Calculations on an iodine atom occupying a bromine lattice site (I_Br) in BrF2Na (space group P63/mmc, no. 194) (1 in 8) with r²SCAN yield a calculated largest energy gap near the Fermi level of 1.313 eV and a calculated occupied-unoccupied gap of 1.313 eV.